DFT results

With MACE-MPA-0 (machine-learned potential), we obtain for rhombohedral AgAlS2 (silver aluminum sulfide) in R-3m, no. 166 (-2.4% [1-100] uniaxial strain) a strain-induced change in total energy of 2.601 meV per atom and a uniaxial stress (tension positive) of -1.640 GPa.
In experiments on GeTe (R3m), the optical gap is 0.8 eV (crystalline, approximate absorption edge, probably Burstein-shifted above the true gap). With HISS, we obtain for cubic GeTe a theoretical energy band gap of 0.55 eV.
With DFT-HSE06, we obtain for Sr2MnCdO2Se2 in Cm an average volume per atom of 22.4 A^3/atom.
Calculations on orthorhombic SiTe2 in Ibam, no. 72 with HSE06+D3(BJ) yield a theoretical direct band gap of 0.963 eV.
Calculations on tetragonal Zn2CdAl2 intermetallic in I4/mmm, no. 139 with DFT-PBEsol yield an average volume per atom of 17.8 A^3/atom.
Calculations on trigonal Bi4P2Se3 in P-3m1, no. 164 with rVV10 yield a compression modulus of 45 GPa.
With DFT-HSE06, we obtain for Na2HgSiS4 in I-42m (-4.5% uniaxial strain along [110]) a theoretical direct band gap of 2.798 eV, a strain-induced change in total energy of 10.63 meV per atom and a uniaxial stress (tension positive) of -3.130 GPa.
Calculations on Sn3Ge5 in P-4m2 (+1.5% biaxial strain in the (110) plane) with DFT (LDA) yield a density of states N(E) averaged over approximately EF ± 0.2 eV of 0.087 states/eV per atom.